Calculated properties

Q: What does ωB97M-V//r2SCAN+rVV10 give for SiMe3(NMe2) adsorbed on bare GaAs(110) (undissociated, 0.74 molecules/nm²) (remark: the same calculation in r2SCAN+rVV10 missed its lab check)?
A: The adsorption energy (negative if bound) is -1.19 eV.